Calculated properties

adsorbate-free (-111) face of monoclinic-phase HfO2, band of the antisymmetric C-H stretch of CH3 bonded to Si (5 modes per cell) at the reacting site after the step SiMe3Cl → SiMe3* + Cl*, 1.3 nm² surface cell
functional: r2SCAN+rVV10
remark: not checked against measurements; the product may have lower forms
infrared intensity (per cell, field normal to the surface): 9.4 km/mol